trigonal ZrAl2Si2 (P-3m1) by vdW-DF-cx (remark: doubtful: it includes the strain energy of another functional's geometry) → enthalpy of formation -0.25 eV per atom
hexagonal Sc4Al3 (P6/mmm) by optB88-vdW → enthalpy of formation -0.34 eV per atom
orthorhombic HfZrTi2N4 (Pmm2) by SevenNet-l3i5 (machine-learned potential) → enthalpy of formation -1.66 eV per atom
rhombohedral ScGaCO (R-3m) by LDA (remark: doubtful: it includes the strain energy of another functional's geometry) → enthalpy of formation -1.57 eV per atom